Calculated properties

Within r²SCAN+D3(BJ), SiP₂O₆F₂ (P-3) is found to have an electron effective mass m* of 0.54 m_0. Within PBEsol, FePtNi4 (Cmmm) (+1.5% biaxial strain in the (100) plane) is found to have a N(E) within ~0.2 eV of EF of 1.042 states/eV per atom, a spin polarization near the Fermi level of -66.57 %, a maximum spin magnetic moment on a single atom of 2.896 μ_B, an E_strain of 4.205 meV/atom and a mean in-plane stress (negative in compression) of 3.880 GPa.